When an N atom (in C4H12HfN2; bonded to 2 C and Hf, and to Zr of the surface; one of 2 alike) of the adsorbed product of the step Hf(NMe2)3* → Hf(NMe2)2* + NMe2* (earlier: Hf(NMe2)4 dissociates at its bond to NMe2) on clean m-ZrO2(-111) (at a coverage of 0.75/nm²) is calculated with HSE06 ΔSCF on r2SCAN+rVV10 geometries (remark: not checked against measurements; the product may have lower forms), the core-level N 1s binding-energy shift (relative to N bonded to 2 C and Hf in gaseous Hf(NMe2)4) is 0.45 eV.

When Mg diffusion by exchange with a vacancy in Ti2AlN in P63/mmc (substituting for Al, as a complex with a vacant Al site) is calculated with RPBE on r2SCAN geometries (remark: the same calculation in r2SCAN missed its lab check), the activation energy of diffusion at a fixed vacancy concentration is 0.77 eV.

When Li_Zn in ordered ZnSe0.25S0.75 in P-43m (ordered structure, atoms exchanged with the bulk elements) is calculated with HSE06 (remark: a lower state may be missing; not checked against measurements), the formation energy with Fermi level in mid gap is -0.29 eV, the most stable charge with Fermi level in mid gap is -1 e and the formation energy with Fermi level at valence band top (charge -1) is 1.23 eV.

We ran r2SCAN+rVV10//rev-vdW-DF2 on dissociation of adsorbed Si3H8 into SiH3SiHSiH3* and H* on Ni-terminated δ-Ni2Si(100) (lattice parameters b < a < c) bearing 5.7 Cl atoms per nm² (1.05 nm² surface supercell) (remark: the same calculation in rev-vdW-DF2 missed its lab check on clean surfaces' barriers; an adsorbed state may be short-lived; it may split as it lands) and found that its activation barrier from the adsorbed reactant is 0.25 eV.

We ran r2SCAN+rVV10 on rescaled rev-vdW-DF2 geometries on H out-diffusion at the (111) face of ferromagnetic nickel (H coverage 10.5 atoms/nm² (5 per cell), most weakly bound atom moving from its most stable subsurface site (depth ≤ 2.15 Å) to its most stable surface site, the rest staying adsorbed) (remark: not checked against measurements) and found that its overall barrier (without zero-point energy) is 0.22 eV.

When a parallel bilayer of GaSe-type AlSe on HfSe2 midway between AbC AbbA and AbC BccB stacking (stacking listed bottom to top, anions in uppercase, layers strained to a common in-plane lattice constant) is calculated with rev-vdW-DF2 (remark: not checked against measurements), the electrostatic potential step (vacuum above minus below) is 81.3 mV.

We ran PBEsol ΔSCF on r2SCAN+rVV10 geometries on a surface Al atom (bonded to 3 O, and to C of the adsorbate; 0.1 Å below the adsorbate-free surface's top heavy atom) beside intact adsorbed GaMe3 on bare non-crystalline Al2O3 (at a coverage of 0.90/nm²) (remark: its lab check passed, but had no case like this; one small patch, and a learned potential made the glass; partly dissociated, with a bond stretched by over 18%; its calibration, in a metal, may not carry over; at best metastable, as a reacted form is lower) and found that its core-level Al 2p3/2 binding energy (from the vacuum level of the adsorbate-free surface, calibrated to one measured line) is 79.11 eV.

When Ir(cod)Cp(g) + N2H4(g) → Ir(NH2NH)(cod)(g) + CpH(g) (cod: 1,5-cyclooctadiene) is calculated with PBE0-D3(BJ)//ωB97X-D3(BJ) (remark: the same calculation in ωB97M-V missed its lab check on activation energies; the saddle lies below the separated products), the activation enthalpy at 298 K (from separated reactants, singlet path) is 114.6 kJ/mol.

When gaseous ZnCl(OAc) (name: (acetato)chlorozinc) is calculated with CCSD(T)//ωB97X-D3(BJ) (remark: not checked against measurements), the vertical ionization energy is 11.07 eV, the adiabatic ionization energy (the cation is rearranged) is 10.48 eV, the adiabatic electron affinity is 0.76 eV and the anion vertical detachment energy is 2.13 eV.

We ran rev-vdW-DF2 on one Pb atom on a free-standing 1H-TaS2 sheet with an O impurity on one S site of the upper surface (relaxed adsorption geometry, approach from above) and found that its Bader charge of Pb is 1.11 e, its Hirshfeld moment of Pb is 0.00 μB, its net spin moment is 0.0 μB, its shortest Pb-O distance is 2.31 Å, its shortest Pb-S distance is 2.75 Å and its shortest Pb-Ta distance is 3.24 Å.

We ran r2SCAN on an O atom (neighbours Zn at 1.90 Å (which has 4 O), Zn at 1.97 Å (4 O), In at 2.11 Å (6 O)) in amorphous oxide with a metal composition of In:Ga:Zn = 1:3:6 (quenched sample no. 8, free of defects) (remark: not checked against measurements; a learned potential made the glass) and found that its initial-state O 1s binding-energy shift (relative to its element's mean in the defect-free film) is -0.87 eV.

We ran PBEsol + Landauer transport on B_Si substitutional defect at the Σ9 (221)/[1-10] symmetric tilt GB in fluorite CoSi2 (with 0.79 solute atoms per square nanometre) (remark: the same calculation in r2SCAN missed its lab check on pure metals' clean boundaries; may not be converged) and found that its specific resistance added to the clean boundary's is -0.030 fΩ m², its specific resistance is 1.86 fΩ m², its mean electron reflection probability is 60.4 % and its Landauer conductance per area is 0.3245 ×10¹⁵ S/m².

When the transformation of C6H6* into CHCHCHCHCHCH* on platinum (111) is calculated with harmonic transition-state theory on optB88-vdW//rev-vdW-DF2 (remark: the same calculation in rev-vdW-DF2 missed its lab check on barriers), the log10 of the forward rate constant in s⁻¹ (200 °C) is -6.1, the log10 of the forward rate constant in s⁻¹ (300 °C) is -2.6, the log10 of the forward rate constant in s⁻¹ (400 °C) is -0.2, the log10 of the backward rate constant in s⁻¹ (300 °C) is 6.1 and the log10 of the reaction probability per collision from the gas (300 °C) is -4.8.

We ran r2SCAN on r2SCAN+rVV10 geometries on a Hf atom (bonded to 4 Cl, and to 2 O of the surface) of intact adsorbed HfCl4 on α-cristobalite SiO2(101) with 4.9 OCH3 per nm² (coverage 0.61 per nm²) and found that its Bader charge of Hf (ground state) is 2.43 e, its Bader charge of Hf (with the core hole, counting its charge) is 2.44 e and its adsorbate's gain of Bader electrons with the core hole (which overstates the charge transfer) is 0.18.

We ran r2SCAN+rVV10 on Ca/Hf co-substituted AlN in the layered hexagonal phase, kept flat, with cation-site fractions of 16.7% and 16.7%, respectively (epitaxial constraint: wurtzite-phase (0001), biaxial strain +2%, single quasirandom configuration, Al32Ca8Hf8N48) and found that its effective coordination number of N is 3.6 and its mean bond length of N is 1.951 Å.

We ran r2SCAN on an O atom (bonded to 3 In and 1 Ga; to 2 In and 1 Ga without the defect; 2.21 Å from the defect) at interstitial H (charge -1; as H on metal; nearest metals Ga at 1.8 Å, In at 1.9 Å, Ga at 2.5 Å, Ga at 2.9 Å and Ga at 3.1 Å) in amorphous InGaO_x (In/Ga = 2/1) (remark: such values missed their lab check; a learned potential made the glass; usually not the lowest form at this charge) and found that its quadrupole coupling C_Q of ¹⁷O is -2.28 MHz and its field-gradient asymmetry η is 0.68.